crystal; space group; case; functional; remark; result
RbBiH₆; Pmmm; external pressure of 2.5 GPa; rVV10; -; density of states within about 0.2 eV of the Fermi energy 0.204 states/eV per atom
ZrAg₃; Pm-3m; with the lattice vectors of VAg₃; DFT-r2SCAN; -; "density of states within about 0.2 eV of the Fermi energy 1.295 states/eV per atom; average electron speed at the Fermi level 2.771 10⁵ m/s"
Re₃Se₂Te₄; P3m1; -; r2SCAN+D3(BJ); -; density of states within about 0.2 eV of the Fermi energy 0.854 states/eV per atom
RuAg₂Cu₃; P3m1; (0001)-plane biaxial strain: -1.2%; r2SCAN-L; -; "density of states within about 0.2 eV of the Fermi energy 0.543 states/eV per atom; spin polarisation of the electronic states near the Fermi level 5.53 %"
ZrFeBC; P4/nmm; -; MS2; not the ground state; "density of states within about 0.2 eV of the Fermi energy 0.297 states/eV per atom; spin polarisation of the electronic states near the Fermi level -30.76 %; largest on-site spin moment 1.521 μB"
ordered In₂Se₀.₅S₀.₅; Amm2; (001)-plane biaxial strain: +0.5%; DFT-PBEsol; -; "density of states within about 0.2 eV of the Fermi energy 0.259 states/eV per atom; E(ε) − E(0) 0.140 meV atom⁻¹; mean biaxial stress (tension positive) 0.247 GPa"
PdSn₄; Ccce; uniaxial [100] strain of +3%, laterally clamped; DFT-r2SCAN; doubtful; density of states within about 0.2 eV of the Fermi energy 0.389 states/eV per atom
Ag5Pd3Al; Imm2; -; MS2; -; density of states within about 0.2 eV of the Fermi energy 0.297 states/eV per atom
RhGa₂; Fm-3m; with the lattice vectors of RhSn₂; rSCAN; -; "density of states within about 0.2 eV of the Fermi energy 0.644 states/eV per atom; average electron speed at the Fermi level 6.649 10⁵ m/s"
CaMoF6; Fm-3m; -; vdW-DF-C09; -; "density of states within about 0.2 eV of the Fermi energy 0.936 states/eV per atom; spin polarisation of the electronic states near the Fermi level 100 %; largest on-site spin moment 1.615 μB"
MgSe₂; P-3m1; -; DFT (LDA); doubtful; density of states within about 0.2 eV of the Fermi energy 0.643 states/eV per atom
CrMn₂Co; Fm-3m; (110)-plane biaxial strain: +1.6%; DFT-r2SCAN; -; "density of states within about 0.2 eV of the Fermi energy 1.102 states/eV per atom; average electron speed at the Fermi level 1.876 10⁵ m/s; spin polarisation of the electronic states near the Fermi level 65.36 %; largest on-site spin moment 3.410 μB; orbital moment of the most magnetic element 0.010 μB; E(ε) − E(0) 0.328 meV atom⁻¹"
RuNiAl₂; P4/mmm; -; optB86b-vdW; -; "density of states within about 0.2 eV of the Fermi energy 0.358 states/eV per atom; average electron speed at the Fermi level 5.269 10⁵ m/s"
Ru₅RhPt₂; P3m1; uniaxially strained by +0.75% along [11-20]; mBEEF; -; density of states within about 0.2 eV of the Fermi energy 1.000 states/eV per atom
DyCuPb; P6₃mc; -; HSE12; doubtful: the cell isn't fully relaxed; "density of states within about 0.2 eV of the Fermi energy 1.389 states/eV per atom; spin polarisation of the electronic states near the Fermi level -84.70 %; largest on-site spin moment 4.577 μB"
HfZrSi₂As₂; P4mm; -; DFT-PBEsol; -; density of states within about 0.2 eV of the Fermi energy 0.323 states/eV per atom